Simulation summary

Task: estimate the r²SCAN+U shifted to the HSE06 gap result for CoPd3O6 in Cmmm.
Answer: index of refraction along a at a wavelength of 589 nm 3.96, index of refraction for b-polarized light (589 nm) 4.13 and refractive index at 589 nm for light polarized along c 3.96

Task: estimate the r²SCAN+rVV10 shifted to the HSE06 gap result for K3PmDy2Se6 in C2/m.
Answer: n(589 nm, E ⊥ ab) 2.31, index of refraction for b-polarized light (589 nm) 2.49 and index of refraction along a at a wavelength of 589 nm 2.49

Task: estimate the r²SCAN shifted to the HSE06 gap + SOC result for BiCdCl in Cm.
Answer: index of refraction for b-polarized light (589 nm) 2.90, n at 589 nm along the indicatrix axis 60° from the crystallographic c axis 2.91 and refractive index at 589 nm in a direction 28° from the a axis 3.49

Task: estimate the r²SCAN+rVV10 shifted to the HSE06 gap result for C6H8Li2O10S2 in P-1.
Answer: refractive index at 589 nm in a direction 21° from the a axis 1.55, real part of the refractive index at 589 nm with the electric field 19° off the b axis 1.76 and n at 589 nm along the indicatrix axis 30° from the crystallographic c axis 1.84